1. orthorhombic YF<sub>3</sub> (Pmmn, no. 59): r2SCAN electron band mass 2.55 m0
2. triclinic La<sub>4</sub>Y<sub>2</sub>Ge<sub>3</sub>Se<sub>3</sub> (P-1, no. 2): HSE06 calculated VBM–CBM gap 0.0 eV
3. cubic TiCoBi (F-43m, no. 216): LDA calculated direct band gap 1.694 eV
4. PdTe5 (Cmmm): PBEsol crystallographic density D<sub>x</sub> 7.235 g/cm^3, ⟨d<sub>NN</sub>⟩ 2.839 Å, unit-cell parameter a 4.050 Å, b 14.26 Å, length of lattice vector c 5.918 Å, average distance from the Pd site to its 6 nearest neighbors 2.785 Å
5. orthorhombic Ag<sub>3</sub>Pt<sub>3</sub>NiSn (Amm2, no. 38): SevenNet-l3i5 (machine-learned potential) frequency of the lowest Γ-point optical mode (negative values denote imaginary frequencies) 56.18 cm⁻¹
6. monoclinic Ta<sub>2</sub>O<sub>5</sub> (C2/m, no. 12): HSE06+BSE median photon energy of the optical transitions 7.264 eV
7. rhombohedral CsCrTe<sub>2</sub> (R3m, no. 160), biaxial ε<sub>∥</sub> = +1%, (0001) plane: WC V/N 31 Å^3/atom
8. trigonal SrIrAlO<sub>6</sub> (P-31c, no. 163): SevenNet-0 (machine-learned potential) V/N 14 Å^3/atom
9. trigonal SnMo<sub>2</sub>S<sub>5</sub>Te (P3m1, no. 156): r2SCAN+D3(BJ) enthalpy of formation -0.6 eV per atom
10. tetragonal MgBeSi<sub>2</sub>As<sub>4</sub> (I-4, no. 82), biaxial ε<sub>∥</sub> = -3%, (001) plane: HSE06 lattice strain Δd/d<sub>0</sub> of the (001) planes 2.740 %
11. orthorhombic NbTa<sub>5</sub>Mo<sub>6</sub> (Immm, no. 71), [001]–[010] shear strain: +5.4%: r2SCAN ⟨d<sub>NN</sub>⟩ 2.714 Å, d<sub>min</sub>(Mo–first shell) 2.710 Å, d<sub>max</sub> from Mo to its first coordination shell 2.866 Å
12. orthorhombic TiPtO<sub>4</sub> (Cmmm, no. 65): rev-vdW-DF2 electronic DOS in a window of about ±0.2 eV centered on the Fermi energy 0.098 states/eV per atom, total-energy difference E − E_Imm2 -8.72 meV atom⁻¹
13. cubic LaMg<sub>5</sub> (F-43m, no. 216): AM05 (remark: doubtful: it includes the strain energy of another functional's geometry) enthalpy of formation 0.0 eV per atom
14. orthorhombic Ti<sub>2</sub>NbVSi<sub>4</sub> (Pmmm, no. 47), biaxial ε<sub>∥</sub> = -4.5%, (010) plane: r2SCAN V/N 14 Å^3/atom
15. ilmenite-type ZnTiO<sub>3</sub>, -1% strain applied along the [0001] axis: PBEsol (remark: doubtful) harmonic average of the effective mass of holes over crystal directions 1.417 m0
16. CrSi2-type TaGe<sub>2</sub>: PBEsol enthalpy of formation -0.3 eV per atom
17. tetragonal Co<sub>2</sub>FePtNi<sub>2</sub> (P4mm, no. 99): PBEsol+SOC net magnetization 1.3 Bohr magnetons per atom
18. monoclinic MnFe<sub>4</sub>Pt<sub>3</sub> (Pm, no. 6): PBEsol d<sub>min</sub>(Mn–first shell) 2.445 Å, d<sub>max</sub> from Mn to its first coordination shell 2.749 Å
19. Ba2SrBr6 (P-62m): r2SCAN enthalpy of formation -2.6 eV per atom
20. Sc3Ru2Ga (P4/mmm), -1% biaxial strain in the (001) plane: HSE06 electronic DOS in a window of about ±0.2 eV centered on the Fermi energy 0.367 states/eV per atom, strain energy per atom 2.450 meV atom⁻¹, ⟨σ<sub>∥</sub>⟩ (tension positive) -2.575 GPa
21. Sn4CSi3 (Amm2), -0.5% biaxial strain in the (001) plane: r2SCAN d<sub>max</sub> from C to its first coordination shell 2.378 Å, lattice strain Δd/d<sub>0</sub> of the (001) planes 0.449 %
22. hexagonal Ti<sub>3</sub>C<sub>2</sub>As (P6<sub>3</sub>/mmc, no. 194), biaxial ε<sub>∥</sub> = -1%, (10-10) plane: r2SCAN electronic DOS in a window of about ±0.4 eV centered on the Fermi energy 0.403 states/eV per atom, strain energy per atom 2.097 meV atom⁻¹, ⟨σ<sub>∥</sub>⟩ (tension positive) -3.075 GPa
23. Ba2ScTaO6 (P4/mmm), -1% uniaxial strain along [001]: PBEsol (remark: without LO-TO splitting) top zone-centre optical mode 776 cm⁻¹
24. monoclinic Ca<sub>2</sub>LaYIn<sub>4</sub>Si<sub>4</sub> (C2/m, no. 12): r2SCAN+SOC electronic DOS in a window of about ±0.4 eV centered on the Fermi energy 0.350 states/eV per atom
25. tetragonal Sn<sub>2</sub>GePb (I-42d, no. 122): PBEsol calculated VBM–CBM gap 0.0 eV
26. monoclinic Si<sub>8</sub>Ge<sub>3</sub>C<sub>3</sub>Sn<sub>2</sub> (Pm, no. 6), under an applied pressure of 4.5 GPa: PBEsol V/N 17 Å^3/atom
27. orthorhombic Cu<sub>2</sub>ZnGeSe<sub>4</sub> (Pmn2<sub>1</sub>, no. 31): LDA enthalpy of formation -0.2 eV per atom
28. tetragonal WIr<sub>2</sub>Ga (P4/mmm, no. 123): r2SCAN-L calculated VBM–CBM gap 0.0 eV
29. orthorhombic Cs<sub>2</sub>PbTe<sub>2</sub> (Ibam, no. 72), (001) plane strained biaxially by +2.4%, remaining dimensions unchanged: HSE06 (remark: doubtful) harmonic average of the effective mass of holes over crystal directions 4.705 m0
30. tetragonal BaNaSeF (P4/nmm, no. 129): PBEsol crystallographic density D<sub>x</sub> 4.550 g/cm^3, ⟨d<sub>NN</sub>⟩ 2.749 Å, unit-cell parameter a 4.389 Å, length of lattice vector c 9.787 Å, average distance from the Na site to its 8 nearest neighbors 2.988 Å
31. ZrPt6Cu (P4/mmm), at 4 GPa: PBEsol calculated VBM–CBM gap 0.0 eV
32. A15 V<sub>3</sub>Ir, [110]–[001] shear strain: +3%: PBEsol (remark: doubtful) electronic DOS in a window of about ±0.2 eV centered on the Fermi energy 0.725 states/eV per atom